Computed values

| compound | space group | case | theory | remark | result |
|---|---|---|---|---|---|
| 2H-AlN | - | nearest-neighbor Li<sub>Al</sub>–Si<sub>Al</sub> pair, charge 0, spin 1/2, about C1 symmetry, nucleus: Al with 4 N at 1.87 to 1.91 Å, 1.89 Å from the atom with the most spin, the higher in isotropic coupling's size of 2 such | DD-PBE0 on HSE06 geometries | - | ²⁷Al quadrupolar coupling constant 5.09 MHz; net unpaired spin inside the atomic Voronoi polyhedron -0.003 electrons |
| sapphire (Al<sub>2</sub>O<sub>3</sub>) | - | nearest-neighbor Ge<sub>Al</sub>–Hf<sub>Al</sub> pair, charge +1, spin 1/2, about C3 symmetry, nucleus: Al with 6 O at 1.83 to 2.05 Å, 2.92 Å from the atom with the most spin, mean of 3 alike | r²SCAN on HSE06 geometries | this charge is never the stable one; the sign means little, as η is near 1 | ²⁷Al quadrupolar coupling constant 3.26 MHz |
| 4H-SiC | P63mc | Al on Si's site next to F on C's site, 4H polytype, charge +1, spin 1/2, on the hexagonal site of Si and the quasi-cubic site of C, about Cs symmetry, nucleus: Al with 3 C at 1.93 to 1.95 Å and 1 F at 1.95 Å, part of the defect, 3.43 Å from the atom with the most spin | DD-PBE0 on HSE06 geometries | this charge is never the stable one | ²⁷Al quadrupolar coupling constant 27.1 MHz; net unpaired spin inside the atomic Voronoi polyhedron 0.024 electrons |